Calculated properties

## Mn2IrRh2PtAl2 (P-4m2, No. 115), P-4m2 order with 67% unlike pairs
r2SCAN+rVV10 results
magnetic moment: 1.1 Bohr magnetons per atom